Calculated properties

When a shorted FeCAP made of (001)-oriented Pca21 ZrO$_{2}$ and (111)-oriented, titanium-terminated TiN electrodes (8 cation planes thick, rock-salt TiN strained to fit the film, abrupt single-domain model, polarization counted from cubic fluorite, with 1/2 F added for each outermost cation at its top interface, polarized toward the top interface) is calculated with PBEsol on r2SCAN+rVV10 geometries (remark: not checked against measurements; includes any change in the interface's reconstruction), the energy change from the stoichiometric interface (relative to F2 at 0 K, uncorrected) is -4.55 eV per F added.
We ran spin-polarized r2SCAN+rVV10 on geometries relaxed without spin on a shorted FeCAP made of (001)-oriented Pca21 Hf$_{0.5}$Zr$_{0.5}$O$_{2}$ and (111)-oriented, tantalum-terminated TaN electrodes (8 cation layers thick, ordered alloy, rock-salt TaN strained to match the film, abrupt interfaces, single domain, polarization referenced to cubic fluorite, 1/2 extra F per outermost cation at the top interface, polarization pointing toward that interface) (remark: not checked against measurements; an electrode reconstructed; an electrode reconstructed in the reference capacitor; includes any change in the interface's reconstruction) and found that its energy change from the stoichiometric interface (relative to F2 at 0 K, uncorrected) is -4.39 eV per F added.